First-principles data

UCuGa [P63/mmc], (10-10) surface, 4.0 Å film by PBEsol → magnetization M 1.00 μB per atom
monoclinic Mn$_{2}$S$_{4}$Ti [C2/m] by HSE06 (remark: doubtful: it includes the strain energy of another functional's geometry) → ΔE$_{f}$ -0.92 eV atom⁻¹
tetragonal CoMoNi$_{2}$Si$_{5}$ [I$\bar{4}$m2] by r2SCAN → a 3.763 angstrom, c lattice constant 16.91 angstrom
orthorhombic S$_{3}$SeSnZr [Pmn2$_{1}$], two-dimensional structure, 3 layers by r²SCAN+D3(BJ)-ATM → cleaving energy 0.25 J/m^2
tetragonal Co$_{2}$FeMn [I$\bar{4}$m2], neutral Fe-on-Mn antisite (Fe$_\text{Mn}$), 32-atom cell, from the pure elements by PBEsol (remark: doubtful) → E$_{f}$ 0.29 eV
monoclinic CoS$_{4}$Ti$_{2}$ [C2/m], (001) face, 15.3 Å film by r2SCAN → DOS near E$_{F}$ (about ±0.2 eV) 0.574 states/eV per atom
Cr4Ru [I4/m], (100) surface, 9.6 Å film by MACE-MPA-0 (machine-learned potential) → surface energy γ 2.88 J/m^2
RbCrCl3 [P-1], neutral Cr vacancy (4-fold site), 30-atom cell by GAM (remark: not the ground state) → total magnetization of the cell 18 Bohr magnetons, largest local spin magnetic moment μ$_{spin}$ 3.778 Bohr magnetons